DFT results

| crystal | symmetry | system | theory | remark | result |
|---|---|---|---|---|---|
| a-InGaZnO4 cooled at a rate of 270 × 10¹² K/s | - | O atom (bonded to 2 Ga and 1 Zn; to 1 In, 2 Ga and 1 Zn without the defect; 2.64 Å from the defect) at interstitial H (charge -1; as a hydroxyl; nearest metals Ga at 2.5 Å, Ga at 2.6 Å, Zn at 2.6 Å, In at 2.7 Å and Ga at 2.8 Å) | DFT (r2SCAN) | not checked against measurements; a learned potential made the glass; it may ionize in a larger cell; metals trap two of the electrons, and in HSE06 such forms are almost never as stable as charge +1; includes a lasting rearrangement of the glass; without the cell's charged background, about 0.2 eV higher per unit of positive charge; with the core hole its sign may differ | initial-state O 1s binding-energy shift (relative to its element's mean in the defect-free film) -0.10 eV; initial-state O 1s binding-energy shift (relative to the same atom without the defect) -0.18 eV |
| α-quartz SiO2 | P3221, No. 154 | Mg-F pair (Mg_{Si}–F_{i}), charge -2, spin 1/2, about C1 symmetry, nucleus: Si with 4 O at 1.59 to 1.62 Å, 3.25 Å from the atom with the most spin | r2SCAN on HSE06 geometries | the isotropic part lacks core polarization | isotropic ²⁹Si hyperfine coupling a 3.79 MHz; axial ²⁹Si hyperfine coupling b (A∥ = a + 2b) -0.37 MHz |
| m-HfO2 | - | C interstitial defect, net magnetization 0 μB (q = +4), 1 μB (q = +3), metastable geometry for q = +3 | DFT (r2SCAN) | one charge is never the lowest (negative U); from an extrapolated curve; such values missed their lab check | relaxation energy (charge +3, from the geometry of charge +4) 0.83 eV; Huang Rhys factor (charge +3, from the geometry of charge +4) 24 |
| Mo | Im-3m, No. 229 | free-standing 0.47 nm thick (100) film, 3 monolayers | PBEsol on rescaled r2SCAN geometries | not checked against measurements | excess energy over the bulk crystal (0 K) 1.541 eV/atom; excess energy per nominal surface area (0 K) 3.78 J/m² |
| atomic O adsorbed on bare Ru(0001) | - | coverage 0.99 per nm² | rev-vdW-DF2 | the same calculation in r2SCAN+rVV10 missed its lab check | adsorption energy (negative if bound) -6.14 eV; adsorption energy (against half a free O2 molecule) -3.06 eV |